{"compound": "clean amorphous InGaZnO4 surface", "system": "C atom (bonded to O and Co; C-O 1.16 Å, C-Co 1.72 Å) of intact adsorbed dicobalt hexacarbonyl tert-butylacetylene, surface coverage 0.86 nm⁻²", "method": "HSE06 ΔSCF on r²SCAN+rVV10 geometries", "remark": "its lab check passed, but had no case like this; one small patch, and a learned potential made the glass; less sure, as electrons probably drifted into a level that the hole pulls down", "C 1s core-level binding energy (CLBE, from the surface's pre-adsorption vacuum level, aligned to one measured peak) [eV]": 293.71}
{"compound": "amorphous In-Zn oxide (In:Zn = 1:2)", "system": "O atom (bonded to 1 In and 2 Zn; 3.59 Å from the defect) at an O vacancy (charge +2; the missing O was bonded to 2 In and 2 Zn; nearest metals In at 2.2 Å, Zn at 2.3 Å, Zn at 2.4 Å, In at 2.6 Å and Zn at 3.4 Å)", "method": "r²SCAN", "remark": "not checked against measurements; a learned potential made the glass; includes a lasting rearrangement of the glass; without the cell's charged background, about 0.2 eV higher per unit of positive charge; with the core hole its sign may differ", "O 1s binding energy shift in the initial-state approximation, relative to the O mean in the pristine film [eV]": -0.18, "ΔEB(O 1s, initial state) with respect to the same site in the defect-free cell [eV]": 0.12}
{"compound": "[Ti(OH)4(H2O)2](aq) + C6H9NO6 ⇌ [Ti(C6H6NO6)(OH)(H2O)](aq) + 4 H2O", "system": "ligand, in any protonation state: nitrilotriacetate", "method": "r²SCAN-D4/SMD//B3LYP-D4 with 12 explicit outer waters", "remark": "not checked against measurements, and ωB97M-V/SMD's mean absolute error on binding constants is 1.8 log units; a structure keeps a stray imaginary mode", "log10 equilibrium constant (25 °C)": 12.9}
{"compound": "gas-phase reaction Ti(NH2)2(NMe2)2 → Ti(NH2)2(NMe2) + NMe2", "method": "PBE0-D3(BJ)", "Ti-N bond length to the leaving ligand in the reactant [Å]": 1.891, "total Wiberg-Mayer bond index to the leaving ligand": 0.97, "reciprocal of the compliance constant of the bond that breaks [N/m]": 301, "sum of Bader atomic charges over the leaving ligand in the reactant [e]": -0.51, "ΔE_elec for dissociation into unrelaxed fragments [kJ mol⁻¹]": 354}
{"compound": "aqueous-phase scission of the silicon–germanium bond in SiH3-GeH3 (a molecular model for SiGe) by the F⁻ ion", "system": "associative pathway, 3 additional explicit waters, etchant concentration 1 mol/L", "method": "ωB97M-V/SMD//B3LYP-D4", "remark": "this method missed its lab check; no saddle was found, so a constrained structure stands in for it", "ΔE(TS2, Si–Ge cleavage) relative to separated reactants [kJ mol⁻¹]": 9.7, "electronic energy of TS3 (Si–O bond formation) relative to separated reactants [kJ mol⁻¹]": 9.7}
{"compound": "B13C2", "space_group": "R-3m", "system": "crystal structure from r2SCAN", "method": "PBEsol + Boltzmann transport with a constant mean free path", "remark": "not checked against measurements", "orbital MR (B ⊥ I, Bλ = 100 T nm, three-axis average) [%]": 0.76, "orbital MR (B ⊥ I, Bλ = 1000 T nm, three-axis average) [%]": 28, "relative resistivity change from orbital motion in a longitudinal magnetic field, averaged over three axes at Bℓ = 100 T nm [%]": 0.46, "relative resistivity change from orbital motion in a longitudinal magnetic field, averaged over three axes at Bℓ = 1000 T nm [%]": 17}
{"compound": "SiO2/Si(001)", "system": "O atom (bonded to 2 Si at 1.63 Å with an angle of 127°; 2.7 Å from the defect's centre; 2.9 Å into the amorphous SiO2 from the interface) at a Si dangling bond (backed by three Si, a model of the Pb1 centre) with added OH (charge 0; 0.5 Å into the amorphous SiO2 from the interface) in a stack", "method": "PBEsol ΔSCF on HSE06 geometries", "remark": "atoms' shifts narrowly missed their lab check; one small model of the interface", "O 1s chemical shift relative to the same atom in the absence of the defect [eV]": 0.30, "initial-state term of ΔEB(O 1s) relative to the same atom in the defect-free model [eV]": 0.38, "O 1s ΔBE, final-state part (with defect minus without, same atom) [eV]": -0.08}
{"compound": "bare Ru(0001)", "system": "bis(ethylbenzene)molybdenum adsorbed, 1.01 nm² cell", "method": "optB88-vdW//r²SCAN+rVV10", "remark": "not checked against measurements; a structure isn't fully relaxed; crowded by its periodic images; the adsorbed molecule has a nearly broken bond", "molecular adsorption energy, E(surface + molecule) − E(surface) − E(molecule) [eV]": -2.69}
{"compound": "Si(110) with H termination away from the reaction site", "system": "reaction SiH4(g) → SiH3* + H* (dissociative adsorption) at two top atoms that surface each other across a trough (bare Si and bare Si), surface supercell of 1.25 nm²", "method": "transition-state theory on HSE06-D3(BJ)//r²SCAN+rVV10", "remark": "r2SCAN+rVV10 missed its lab check on barriers; a barrierless path may exist", "log rate (base 10, s⁻¹ per free site) with the gas at 1 Torr as the initial state, at 400 °C": 4.7, "log rate (base 10, s⁻¹ per free site) with the gas at 1 Torr as the initial state, at 600 °C": 4.5, "log rate (base 10, s⁻¹ per free site) with the gas at 1 Torr as the initial state, at 800 °C": 4.5, "log rate (base 10, s⁻¹ per free site) with the gas at 1 Torr as the initial state, at 1000 °C": 4.5, "log10 k_ads→TS (k in s⁻¹) at 400 °C": 11.0, "log10 k_ads→TS (k in s⁻¹) at 600 °C": 11.1}
{"compound": "[TaO(C2HO4)(C2O4)(H2O)2] in aqueous solution", "system": "pentagonal bipyramidal, singlet, ligand bound by 4 carboxyl O, protonated at carboxyl O; ligand, in any protonation state: oxalate", "method": "B3LYP-D4/C-PCM with 12 explicit outer waters", "avg. d(Ta–O_carboxyl) [Å]": 2.126, "Ta–oxo bond length (avg.) [Å]": 1.767, "average Ta–OH₂ bond length [Å]": 2.216, "count of donated hydrogen bonds to outer-sphere water": 5, "number of hydrogen bonds accepted from outer-sphere water molecules": 6}
{"compound": "N vacancy with added 2 F near the interface of Si3N4 on Si(001)", "system": "0.1 Å deep in Si, measured from interface 1", "method": "HISS", "remark": "one site in one model; the same calculation in HSE06 missed its lab check", "(+1/0) charge transition level above the Si VBM [eV]": 0.91}
{"compound": "AuTe2Cl", "space_group": "Cmcm", "system": "after r2SCAN structural relaxation, unit cell with a < c < b", "method": "PBEsol + Boltzmann transport with a constant relaxation time", "remark": "the same calculation in r2SCAN missed its lab check on Hall coefficients for a constant mean free path; without dispersion, so weakly bound layers or chains may lie too far apart; its Fermi surface is small, so slight doping could change this greatly; a component's sign depends on the scattering that is assumed; so anisotropic that a polycrystal's value can lie far from the mean; numerically unsure, as it hardly conducts in one direction", "ordinary RH (B ∥ a, B → 0, 295 K) [×10⁻¹⁰ m³/C]": -234, "ordinary Hall coefficient for B ∥ b and ωcτ ≪ 1 at 295 K (RH < 0 for electrons) [×10⁻¹⁰ m³/C]": 104, "normal Hall coefficient at 295 K in a weak magnetic field parallel to c (negative for n-type conduction) [×10⁻¹⁰ m³/C]": -31.9, "orientation-averaged normal Hall coefficient at 295 K (low field, negative for n-type conduction) [×10⁻¹⁰ m³/C]": -53.8}
{"compound": "Si-Si bond cleavage by aqueous HF2⁻ at SiH2-SiH2 in the SiH2(SiH2)3 ring cluster model of amorphous silicon", "system": "associative pathway, 3 additional explicit waters, etchant concentration 1 mol/L", "method": "DLPNO-CCSD(T)/CBS//B3LYP-D4 plus ωB97M-V/SMD solvation", "remark": "this method missed its lab check", "ΔGRC relative to isolated reactants (T = 25 °C) [kJ mol⁻¹]": 26.6, "Gibbs free energy change at 25 °C from the separated reactants to transition state 1 (Si-F bond-forming step) [kJ mol⁻¹]": 63.1, "Gibbs free energy at 25 °C of adduct intermediate Int1 referenced to the infinitely separated reactants [kJ mol⁻¹]": 53.3, "ΔG(TS2, Si–Si cleavage) vs. separated reactants at 25 °C [kJ mol⁻¹]": 63.8, "Gibbs free energy change at 25 °C from the separated reactants to the second intermediate, with the bond broken and a new group bonded to the central atom [kJ mol⁻¹]": 46.6, "free energy of the product complex with respect to the isolated reactants at 25 °C [kJ mol⁻¹]": -108.3}
{"compound": "pseudomorphic Mg on TiN(111), with a full layer of O in the places of the next N", "method": "r²SCAN+rVV10", "epitaxial strain vs. relaxed hcp (0001) of the film material (tension > 0) [%]": -6.0}
{"compound": "α-quartz SiO2", "system": "N interstitial, C1-symmetric defect with net charge 0", "method": "HSE06 at r²SCAN's lattice", "N-O bond distance at the defect site [Å]": 1.301}
{"compound": "amorphous In-Ga-Zn oxide (In:Ga:Zn = 3:1:2)", "system": "In atom (bonded to 6 O; to 5 O without the defect; 2.95 Å from the defect) at interstitial H (charge +1; as a hydroxyl; nearest metals Zn at 2.4 Å, In at 2.5 Å, Ga at 2.6 Å, Ga at 2.9 Å and In at 2.9 Å)", "method": "r²SCAN", "remark": "such values missed their lab check, which had only other elements; a learned potential made the glass; includes a lasting rearrangement of the glass", "¹¹⁵In quadrupole coupling C_Q (eQV_zz/h) [MHz]": -343, "asymmetry ηQ of the quadrupole coupling tensor": 0.21}
{"compound": "gas-phase dissociative attachment (e + SiH(NCO) → NCO + SiH⁻)", "method": "B2GP-PLYP-D3(BJ)//ωB97X-D3(BJ)", "remark": "not checked against measurements", "thermodynamic threshold energy at 0 K [eV]": 3.64}
{"compound": "the reaction Mo(NH)Br4* → MoBr4* + NH* on Mo/N-terminated β-Mo2N(001)", "method": "harmonic transition-state theory on rev-vdW-DF2", "remark": "this method missed its lab check on barriers; further bonds break past the saddle", "log10 of the rate constant of the forward reaction in s⁻¹ at 200 °C": 3.5, "log10 of the rate constant of the forward reaction in s⁻¹ at 300 °C": 5.4, "log10 of the rate constant of the forward reaction in s⁻¹ at 400 °C": 6.6, "300 °C reverse rate constant per site at unit coverages, log10(k/s⁻¹)": -0.4}
{"compound": "Gd,F-codoped polar orthorhombic Hf0.5Zr0.5O2 (Pca2₁) with Gd on 6.25% of cation sites and F on 3.12% of anion sites", "system": "zero external stress, random alloy modelled by one Hf15Zr15Gd2O62F2 SQS", "method": "DFT-LDA", "remark": "not checked against measurements", "average ion-clamped dielectric constant ε∞": 5.21}
{"compound": "polar orthorhombic (Pca21) ZrO2 with Ca on 3.12% of the cation sites and compensating vacancies on 1.56% of the O sites", "system": "(111) film at +3% biaxial strain, one quasi-random Zr31CaO63 cell, single domain, axis 1 the long one and 3 along the polarization as counted from fluorite", "method": "DFT-LDA", "remark": "not checked against measurements", "d33,f along the film normal [pm/V]": 6.78}
{"compound": "bixbyite In2O3", "space_group": "Ia-3", "system": "P on O's site, charge +1, atom: In with 4 O at 2.09 to 2.18 Å and 1 P at 2.34 Å, 2.3 Å from the defect", "method": "r²SCAN", "ground-state q_Bader(In) [e]": 1.63, "Bader charge difference Δq of In (defective minus pristine crystal) [e]": -0.30}
{"compound": "SiO* → O* + Si* on Co/Si-terminated CoSi(100)", "method": "rev-vdW-DF2", "remark": "not checked against measurements", "ΔrE for separately adsorbed species [eV]": 0.48}
{"compound": "formation of [TaCl4]⁻ together with rearranged [NC4H8]⁺ by electron impact on TaCl4(NC4H8)(g)", "system": "ligand: pyrrolidino", "method": "B2GP-PLYP-D3(BJ)//ωB97X-D3(BJ)", "remark": "not checked against measurements; a ground state's spin is unsure", "thermodynamic threshold energy at 0 K [eV]": 7.04}
{"compound": "clean monoclinic HfO2(-111) surface", "system": "recoil ejection of O from the surface, topmost O, bonded to 2 Hf atoms of the slab, initial velocity along the outward normal, 1.31 nm² supercell, T = 0 K", "method": "r²SCAN", "remark": "not checked against measurements", "frozen-geometry removal energy E_rem of neutral O [eV]": 9.85}
{"compound": "heavily P-doped 4H-SiC (P6_3mc) with 2.78% substitution on the Si sublattice (1.3×10²¹ cm⁻³)", "system": "r2SCAN cell dimensions of the dopant-free crystal, periodic neutral dopants, k site 4-fold coordinated by C, local point group 3m, spin-orbit effects excluded", "method": "HSE06 on r²SCAN geometries", "remark": "not checked against measurements", "computed bandgap of the undoped material [eV]": 3.137}
{"compound": "Si adatom on a MnP-type NiSi(011) surface whose outermost layer is silicon", "system": "bulk-truncated surface, most stable termination", "method": "r²SCAN", "remark": "this method missed its lab check on pure metals' adatoms", "energy barrier to migration parallel to [100] [eV]": 0.72, "sum of formation and migration energies for diffusion along [100], stoichiometric composition at 300 °C [eV]": 0.88, "Em⊥, migration barrier perpendicular to the [100] direction [eV]": 0.27, "ΔEf + ΔEm for diffusive transport perpendicular to [100], stoichiometric crystal at 300 °C [eV]": 0.43}
{"compound": "AlH2Cp adsorbed on Al-terminated RuAl(100)", "method": "RPBE//rev-vdW-DF2", "remark": "the same calculation in rev-vdW-DF2 missed its lab check on binding energies", "harmonic Gibbs free energy of adsorption at 10 Pa and 200 °C [eV]": -0.18, "harmonic Gibbs free energy of adsorption at 10 Pa and 300 °C [eV]": 0.11, "harmonic Gibbs free energy of adsorption at 10 Pa and 400 °C [eV]": 0.39}
{"compound": "amorphous Al2O3 with 7.2 OH per nm²", "system": "reaction O-H* + Ti(NMe2)4 → O-Ti(NMe2)3* + HNMe2 (Ti(NMe2)4 = tetrakis(dimethylamido)titanium), 1.11 nm² cell", "method": "rev-vdW-DF2//r²SCAN+rVV10", "remark": "r2SCAN+rVV10 missed its lab check on barriers; one patch of a glass that a learned potential made; other bonds change too; the slab has a lower form", "ETS − EIS, with the adsorbed state as initial state (IS) [eV]": 0.35, "ΔETS (vs. separated reactants) [eV]": -0.99}
{"compound": "scandium-doped zinc blende GaN, 45.8 at.% on the cation sublattice", "system": "zero external stress, random alloy modelled by one Ga26Sc22N48 SQS", "method": "r²SCAN+rVV10", "CN_eff(Ga)": 4.0, "mean bond length at Ga sites [Å]": 1.969, "CN_eff(Sc)": 4.0, "mean bond length at Sc sites [Å]": 2.080, "CN_eff(N)": 3.9, "mean bond length at N sites [Å]": 2.012}
{"compound": "gas-phase reaction AlH2(EtCp) → AlH(EtCp) + H", "method": "RPBE//PBE0-D3(BJ)", "remark": "not checked against measurements", "reaction enthalpy ΔrH at T = 298 K [kJ mol⁻¹]": 304.3}
{"compound": "SiFN(CH3)2 on the Si-terminated C49-TiSi2(021) surface (a < c < b)", "method": "rev-vdW-DF2", "nearest surface Si distance from adsorbate N [Å]": 1.99, "shortest Si(adsorbate)–Si(surface) bond length [Å]": 2.36, "nearest surface Ti distance from adsorbate Si [Å]": 2.51, "largest C-N bond length inside the adsorbate [Å]": 1.49, "N–Si bond length in the adsorbate [Å]": 1.88, "Si–F bond length in the adsorbate [Å]": 1.63}
{"compound": "the gas-phase dissociative ionization e⁻ + TeCl(SH) → Te(SH)⁺ + Cl + 2 e⁻", "method": "PBE0-D3(BJ)//ωB97X-D3(BJ)", "remark": "not checked against measurements; a ground state's spin is unsure", "thermodynamic threshold energy at 0 K [eV]": 11.11}